elementary step SiF3N(CH3)2* → N(CH3)2* + SiF3* on Si-terminated RhSi(011) in the MnP structure (b < a < c setting)
functional: harmonic transition-state theory on rev-vdW-DF2
remark: this method missed its lab check on barriers
reactive sticking coefficient at 300 °C (log10): -0.4

a-HfO2 (6.7 OH/nm²), surface O atom (bonded to 2 H and Hf; donating an H bond to Cl, donating an H bond to O; 1.2 Å below the adsorbate-free surface's top heavy atom) beside intact adsorbed GaCl3, surface coverage 0.84 nm⁻²
functional: r²SCAN ΔSCF on r²SCAN+rVV10 geometries
remark: its lab check passed, but had no case like this; one small patch, and a learned potential made the glass; a bond of the surface opens
O 1s binding energy (referenced to the vacuum level of the adsorbate-free surface, calibrated to one measured line): 537.70 eV
oxygen 1s core-electron binding energy shift (ΔCEBE) from the same level in the substrate: 3.36 eV
initial-state contribution to the substrate-referenced oxygen 1s binding-energy shift: 1.81 eV
relaxation contribution to the O 1s chemical shift with respect to the substrate peak: 1.55 eV

H-terminated Ge(111) with one H per top-layer Ge atom, etch step (*Ge)SiCl3 + Cl(g) → *Ge• + SiCl4(g) (Cl• breaking the last Si-Ge back bond, from the Si side), 1.25 nm² surface cell
functional: rev-vdW-DF2//r²SCAN+rVV10
remark: not checked against measurements; its electronic state is in doubt; without the halogen atom's spin-orbit coupling
overall reaction energy, separated reactants to separated products: -2.06 eV
reaction energy before product desorption, relative to the separated reactants: -2.31 eV

clean C54-TiSi2(001), surface Ti atom (bonded to 8 Si, and to Si of the adsorbate; level with the adsorbate-free surface's top heavy atom; one of 2 alike) beside reacted SiI4 (split into Si (on Si and Ti) and 4 × I (on Ti)), surface coverage 0.64 nm⁻²
functional: r²SCAN ΔSCF on r²SCAN+rVV10 geometries
remark: its lab check passed, but had no case like this; the thin slab distorts; the surface is metastable, as it has a lower form; its calibration, in a metal, may not carry over; other products may be lower
Ti 2p3/2 core-level binding energy (CLBE, Fermi-level reference, aligned to one measured peak): 453.93 eV

gas-phase reaction ReF6 + HCOOH → Re(HCOO)F5 + HF
functional: ωB97M-V//ωB97X-D3(BJ)
remark: this method missed its lab check on activation energies; strong spin-orbit coupling is left out
Δ‡H at 298 K (doublet PES, referenced to separated reactants): 38.6 kJ mol⁻¹

Al-Sc compound Al3Sc [Pm-3m], hafnium diffusion via vacancies, from Hf_Al plus V_Al, ground-state pair has Hf moved to the Sc sublattice, rich-limit chemical potentials from the elements or vanishing vacancy formation energy, competing compounds neglected
functional: r²SCAN
remark: this method missed its lab check; an upper bound; diffusion in real samples may be far faster
Al-rich activation energy for diffusion via equilibrium vacancies: 2.62 eV
Sc-rich activation energy for diffusion via equilibrium vacancies: 1.96 eV

B1-phase GaN with Cr occupying 25% of cation sites, unstressed, disorder represented by a single Ga36Cr12N48 quasirandom cell
functional: HSE06 on r²SCAN+rVV10 geometries
remark: not checked against measurements; an electronic state is unsure
valence-band-edge shift from the wurtzite phase, referenced to the anions: -1.63 eV
CBM offset from the wurtzite phase with alignment at the anions: -0.22 eV

SiH2I2* → SiHI2* + H* over RuSi(110) in the CsCl structure type, Ru/Si-terminated, carrying 6.2 CO/nm², surface cell area 0.97 nm²
functional: harmonic transition-state theory on rev-vdW-DF2
remark: this method missed its lab check on clean surfaces' barriers
300 °C reverse rate constant per site at unit coverages, log10(k/s⁻¹): 4.0
log10 of the reactive sticking probability at 300 °C, assuming no blocking by the layer: -0.3

Si2N2O, recoiling Si atom, sinoite structure, c < b < a, PKA bonded to 3 N and 1 O, 200-atom cell, 0 K, recoil along [-1 -0.34 0.94], 36° from the nearest bond direction, impact parameter 0.9 Å to the N atom 3.8 Å ahead
functional: r²SCAN molecular dynamics
peak kinetic energy of any non-PKA atom (11.9 eV recoil): 2.7 eV
peak kinetic energy of any non-PKA atom (17.2 eV recoil): 3.8 eV
peak kinetic energy of any non-PKA atom (20.6 eV recoil): 4.6 eV
peak kinetic energy of any non-PKA atom (24.8 eV recoil): 5.3 eV
peak kinetic energy of any non-PKA atom (29.7 eV recoil): 6.2 eV
peak kinetic energy of any non-PKA atom (32.6 eV recoil): 6.6 eV

the aqueous cleavage of the Ge-O bond of Ge(OH)F2-OSiH3 (a cluster model of SiGe's oxide) by HF, 3 further explicit waters, etchant at 1 mol/L, associative path
functional: PBE0-D3(BJ)/SMD//B3LYP-D4
remark: this method missed its lab check; the change with temperature is unreliable; another path, with a much lower barrier, may be taken instead
log10 of the Eyring rate constant per bond (s⁻¹) at 80 °C and 1 M etchant: 7.5

bare Cu(111), Si atom (in a molecule with no bond to the surface; bonded to C and 3 Cl) of intact adsorbed Si(nPr)Cl3, coverage 1.14 per nm²
functional: RPBE ΔSCF on r²SCAN+rVV10 geometries
remark: not checked against measurements; at best metastable, as a reacted form is lower; a charge-transfer final state, so the main line may lie higher
core-level Si 2p3/2 binding-energy shift (relative to Si bonded to C and 3 Cl in gaseous Si(nPr)Cl3, after adding the adsorbate-free surface's work function): -1.30 eV

Ru-Al compound Ru2Al3 [I4/mmm], tungsten diffusion via vacancies, Ru sublattice, paired with V_Ru, rich limits at the elemental references or the onset of spontaneous vacancy formation, other compounds not considered
functional: PBEsol on r²SCAN geometries
remark: the same calculation in r2SCAN missed its lab check; an upper bound; diffusion in real samples may be far faster
Ru-rich activation energy for diffusion via equilibrium vacancies: 5.48 eV
Al-rich activation energy for diffusion via equilibrium vacancies: 3.81 eV

am-Ga2O3, H atom (neighbours Ga at 1.54 Å (which has 3 O); nearest O at 2.86 and 2.87 Å) at an O vacancy holding one H (charge 0; as H on metal; the missing O was bonded to 3 Ga; nearest metals Ga at 1.6 Å, Ga at 1.8 Å, Ga at 2.3 Å, Ga at 3.3 Å and Ga at 3.7 Å)
functional: r²SCAN
remark: a learned potential made the glass; this form is never the stable one in HSE06
s-projected atomic spin population (PAW sphere): 0.025 electrons

substitution of C3H4N2 for H2O in aqueous [Co(C3H4N2)2(H2O)4]²⁺ to form [Co(C3H4N2)3(H2O)3]²⁺, ligand, in any protonation state: imidazole
functional: ωB97M-V/C-PCM//B3LYP-D4 with no outer waters
remark: the same calculation in ωB97M-V/SMD missed its lab check
base-10 logarithm of the binding constant K at 25 °C: 3.1

aqueous cleavage of the Si-N bond of the silicon-rich nitride cluster model Si(SiH3)3-NHSiH3 by H3PO4, direct mechanism with no adduct intermediate, 3 additional explicit waters, etchant concentration 1 mol/L
functional: ωB97M-V/SMD//B3LYP-D4
remark: this method missed its lab check; rough, as its top isn't a saddle; ωB97M-V's Si-N barriers are far below those from measured etch rates
gas-phase electronic energy component of the Gibbs free energy of activation at 25 °C: 51.0 kJ mol⁻¹
continuum solvation contribution to the Gibbs energy of activation at 25 °C: -69.1 kJ mol⁻¹
ΔZPVE term in ΔG‡ (25 °C): 15.1 kJ mol⁻¹
thermal enthalpy term in the activation free energy at 25 °C: -1.5 kJ mol⁻¹
entropic contribution (−TΔS‡) to the Gibbs free energy of activation at 25 °C: 61.1 kJ mol⁻¹

Si, substitutional sulfur atom complexed with a substitutional tellurium atom, charge +1, spin 1/2, about Cs symmetry, nucleus: Si with 1 S at 2.31 Å and 3 Si at 2.33 to 2.35 Å, with the most spin, mean of 2 alike
functional: HSE
remark: probably depends on the cell's size; sensitive to the k-mesh
spin density integrated over the atom's Voronoi cell: 0.086 electrons
s-projected spin magnetization within the atom's PAW sphere: 0.004 electrons
site-projected net spin of p character (PAW sphere): 0.028 electrons
Nd↑ − Nd↓ in the atom's PAW sphere: 0.001 electrons